Ce8BiTh3O24 (space group P3m1); DFT (r2SCAN); rigidity modulus 72 GPa; tensile modulus 190 GPa
Fe4CoP4 (space group Cm); DFT (r2SCAN); maximum local magnetic moment 2.50 Bohr magnetons; spontaneous magnetization 0.00 T; absolute DOS spin polarization at E$_{F}$ 0.00 %; min(E$_{non}$-FM) − E$_{FM}$ -30 meV per magnetic atom
InI (space group Cmcm), interstitial H; the study of a defect in DD-RSH-CAM (with r²SCAN's lattice and size correction); DD-RSH-CAM formation energy of H_i⁺ at the VBM referenced to H$_{2}$ gas 0.82 eV
BaCaCoN2 (space group C2/m); hybrid DFT (HSE06); calculated smallest direct gap 1.62 eV